{"compound": "an O vacancy near the interface of monoclinic ZrO2(001) on amorphous SiO2", "system": "5.9 Å into the monoclinic ZrO2 from interface 2, at a site bonded to 3 Zr", "method": "r2SCAN", "remark": "one site in one model; the same calculation in HSE06 missed its lab check", "(+2/+1) charge transition level above the VBM of monoclinic ZrO2 [eV]": 3.01, "(+1/0) charge transition level above the VBM of monoclinic ZrO2 [eV]": 3.45}